Q: What does PBEsol ΔSCF on r²SCAN+rVV10 geometries give for a C atom (in C2H6ClSi; bonded to 3 H and Si; one of 2 alike) of reacted SiMe2Cl2 (split into C2H6ClSi (on Al and Ni) and Cl (on Al and Ni)) on clean (110) surface of NiAl (1.08 nm⁻² coverage) (remark: its lab check passed, but had no case like this; other products may be lower)?
A: The BE(C 1s) relative to the Fermi edge with single-line experimental calibration is 283.82 eV.

Task: estimate the PBE0-D3(BJ)//ωB97X-D3(BJ) result for the gas-phase dissociation As2 → As + As (parent molecule: diarsenic) (remark: not checked against measurements).
Answer: BDE(0 K) 3.72 eV

Q: What does r²SCAN + spin-orbit coupling + Boltzmann transport with a constant mean free path give for Heusler SnCuRh₂ (at the r2SCAN equilibrium geometry) (remark: the same calculation in r2SCAN missed its lab check)?
A: The ordinary low-field Hall coefficient R_H at 295 K (negative for electrons) is 4.29 ×10⁻¹⁰ m³/C.

Q: What does r²SCAN+rVV10 give for a C atom (in CO; bonded to O, and to Co of the surface) of reacted W(CO)6 (split into C5O5W (on Co) and CO (on Co)) on clean Co(0001) surface (1.19 nm⁻² coverage) (remark: other products may be lower)?
A: The C–O bond length is 1.15 Å, the C–Co(surf) bond length is 1.74 Å and the height relative to the topmost heavy atom of the surface before adsorption is 1.9 Å.

Q: What does PBE0-D3(BJ)//ωB97X-D3(BJ) give for the gas-phase dissociative electron attachment e⁻ + Te(tBu)F → TeF⁻ + tBu (remark: not checked against measurements)?
A: The thermodynamic threshold (T = 0 K) is -0.06 eV.

Task: estimate the HSE06 on r²SCAN geometries result for an O atom (bonded to 1 In, 1 Ga and 1 Zn; to 1 In, 1 Ga and 2 Zn without the defect; 2.65 Å from the defect) at interstitial H (charge -1; as H on metal; nearest metals Zn at 1.6 Å, Ga at 2.4 Å, Ga at 2.6 Å, Zn at 3.3 Å and Zn at 3.4 Å) in InGaZnO₄ quenched into the amorphous state at 270 K ps⁻¹ (remark: such values missed their lab check; a learned potential made the glass; usually not the lowest form at this charge; includes a lasting rearrangement of the glass).
Answer: oxygen-17 quadrupolar coupling C_Q 5.41 MHz

Task: estimate the r²SCAN with semicore states result for a Zn atom (bonded to 5 O at 1.92 to 2.38 Å) in amorphous ternary oxide containing gallium and zinc in a mole ratio of 1 to 1 (quenched structure 2, no defects) (remark: such values missed their lab check; a learned potential made the glass).
Answer: nuclear quadrupole coupling constant C_Q of ⁶⁷Zn -25.0 MHz

Q: What does r²SCAN-D4//ωB97X-D3(BJ) give for vapor-phase ZnCl(NiPr₂) splitting into neutral ZnCl and NiPr₂ fragments (remark: not checked against measurements)?
A: The BDE(0 K) is 2.84 eV.

Task: estimate the HSE06 on r²SCAN geometries result for an O atom (bonded to 2 Ga and 2 Zn at 1.88 to 2.23 Å) in amorphous Ga-Zn oxide (Ga:Zn = 2:1) (defect-free, quenched sample 1) (remark: such values missed their lab check; a learned potential made the glass).
Answer: oxygen-17 quadrupolar coupling C_Q -3.08 MHz

Task: estimate the rev-vdW-DF2 result for the reaction CH3CH(CH3)N* → CH3C(CH3)N* + H* on Si-terminated NiSi2(111).
Answer: C-H bond length in the transition state (breaking bond) 1.42 Å, magnitude of the imaginary frequency at the transition state in the rigid-slab approximation 822 cm-1, net Bader charge of the adsorbate at the transition state -1.19 e and zero-point vibrational energy correction to the forward reaction barrier -0.19 eV

Q: What does harmonic transition-state theory on rev-vdW-DF2 give for MoBr₄_ads → MoBr₃_ads + Br_ads on silicon-terminated tetragonal MoSi₂(112) (remark: this method missed its lab check on barriers; it probably has a faster way to split)?
A: The log₁₀ of the forward rate constant k_f (s⁻¹) at 200 °C is 12.0, the log₁₀ of the forward rate constant k_f (s⁻¹) at 300 °C is 12.1, the log₁₀ of the forward rate constant k_f (s⁻¹) at 400 °C is 12.2, the log10 of the site-normalized backward rate constant in s⁻¹ at unit coverages, 300 °C is -5.7 and the log10 of the reactive uptake coefficient per gas-surface collision at T = 300 °C is 0.0.

Q: What does ωB97M-V//ωB97X-D3(BJ) give for gaseous PtO3⁺ (cation of: platinum trioxide) (remark: spin-contaminated)?
A: The ground state multiplicity M is 2.